When Ta3VS10 (space group Pm) is calculated with LDA, the hole mass (harmonic mean over directions) is 1.514 m_e.
We ran GGA-PBE on tetragonal TiCaO₃ ((001) plane strained biaxially by +2%) and found that its lattice constant a is 5.518 Å, its lattice constant c is 7.736 Å, its density is 3.834 g/cm³, its mean distance to the nearest neighbour is 2.065 Å, its shortest distance from Ca to its first shell of neighbours is 2.461 Å and its longest distance from Ca to its first shell of neighbours is 2.759 Å. Experimentally, unstrained TiCaO3 (orthorhombic phase II, Pnma) has a density of 4.1 g/cm³ (298 K). Experimentally, unstrained TiCaO3 (tetragonal, I4/mcm) has a = 5.498, c = 7.783 Å (high-temperature phase, between 1498 and 1634 K).